Q: What does DFT (r2SCAN) give for BiMo2S2 in P21/m?
A: The product of resistivity and electron mean free path along the least favourable axis is 85.6 ×10⁻¹⁶ Ω m².